Calculated properties

Formula & Theory & Remark & Result \\
\hline
the reaction Al(CH3)2* + MoO2Br2* → Al(CH3)2Br* + MoO2Br* on Mo(111) & rev-vdW-DF2 & the barrier may be too low, as DFT didn't follow the whole path & stretched Mo-Br bond length in the TS geometry (bond breaking) 3.49 Å; r(Al···Br) of the newly forming bond in the transition structure 2.95 Å; magnitude of the imaginary frequency at the transition state in the rigid-slab approximation 42 cm⁻¹; net charge on the adsorbate at the saddle point (Bader partitioning) -1.83 e; change in forward activation energy on including zero-point energy 0.01 eV \\
splitting of surface-bound MoO2(NH)Br into surface-bound MoO2(NH) and one bromine adatom on the (001) face of beta-Mo2N terminated by molybdenum and nitrogen & rev-vdW-DF2 & the program warned about an electronic state & stretched Mo-Br bond length in the TS geometry (bond breaking) 3.32 Å; magnitude of the imaginary frequency at the transition state in the rigid-slab approximation 47 cm⁻¹; net charge on the adsorbate at the saddle point (Bader partitioning) -1.77 e; change in forward activation energy on including zero-point energy -0.01 eV \\